| Formula | Symmetry | Theory | Remark | Theoretical energy gap [eV] |
|---|---|---|---|---|
| HfFeSbO6 | P4_2nm, No. 102 | r2SCAN+U | - | 2.39 |
| BSF | P21/m | r2SCAN+rVV10 | - | 3.27 |
| Sr3Ga2Se6O18 | R-3c, No. 167 | HSE06 | - | 5.36 |
| ZnIr2Si | P4/mmm, No. 123 | r²SCAN | - | 0.00 |
| Gd3NSe3 | Pnma, No. 62 | HSE06 | - | 1.86 |
| Li2PbBeO4 | I-4 | HSE06 | - | 3.10 |
| Sn2CaTe3 | P-3m1, No. 164 | HSE06 | - | 0.92 |
| Rb2TaNbO6 | Fm-3m | HSE06 | - | 3.05 |
| KGdSe2O8 | P-3m1, No. 164 | HSE06 | - | 5.90 |
| Ru2HfBa3O9 | P6_3/mmc, No. 194 | HSE06 | - | 1.12 |
| Ag2LiBrCl2 | Cmc2_1, No. 36 | HSE06 | - | 3.28 |
| C22H24N2O8 | P-1, No. 2 | HSE06 | - | 2.68 |
| Ge4TeSe3 | R3m | HSE06 | - | 0.36 |
| Ta2O14S3 | Pna2_1, No. 33 | HSE06 | - | 5.58 |
| DyLa2Cs3S6 | C2/m, No. 12 | r2SCAN+rVV10 | 4f levels left out | 2.65 |
| clinopyroxene ScNaGe2O6 | - | HSE06 | - | 5.63 |